Computed values

HSE06 ΔSCF on r2SCAN+rVV10 geometries predicts that an O atom (in C5H8O2; bonded to C, and to Si of the surface) of reacted acetylacetone (enol) (turned into C6H11O2 (with CH3 from the slab, on Si)) on amorphous SiO2 with a surface Si-CH3 density of 4.1 nm⁻² (θ = 0.69 nm⁻²) (remark: its lab check passed, but had no case like this; one small patch, and a learned potential made the glass; other products may be lower) has an O 1s binding energy (referenced to the vacuum level of the adsorbate-free surface, calibrated to one measured line) of 537.54 eV and an O 1s CLS relative to the substrate component of 0.26 eV.